Calculated properties

- HCOO on O-precovered Mo(110) (10.7 O/nm²), 1.12 nm² of surface per periodic cell: r2SCAN+rVV10//rev-vdW-DF2 (remark: the same calculation in rev-vdW-DF2 missed its lab check on clean surfaces; the layer has a lower arrangement that the search missed) E_f [H2O(g)/CH4(g)/H2(g) reference] 0.29 eV, ΔE_ads relative to the clean surface (positive = weaker adsorption) 0.40 eV
- P2 adsorbed on Ru(10-15): optB88-vdW//rev-vdW-DF2 (remark: the same calculation in rev-vdW-DF2 missed its lab check; some starts fell apart, so it may be short-lived) energy of formation from PH3(g) and H2(g) -3.92 eV
- c-C(CH3)CH2CH2CH2CH2/Rh(111): RPBE//rev-vdW-DF2 (remark: the same calculation in rev-vdW-DF2 missed its lab check; some starts fell apart, so it may be short-lived) energy of formation from CH4(g) and H2(g) 6.23 eV
- O_i in a-InGaZnO4 (quench rate 270 K/ps), at a site where it rests at charge 0 as a peroxide ion, with O bonded to Ga at 2.10 Å, In at 2.19 Å, Ga at 2.28 Å, and O bonded to In at 2.22 Å, In at 2.24 Å, Fermi level at the conduction band minimum, against ½O2: HSE06 (remark: a learned potential made the glass; not checked against measurements, and a related check on crystals missed; a single hole may be bound too weakly; one site in one model; includes a lasting rearrangement of the glass) formation energy at charge -1 0.06 eV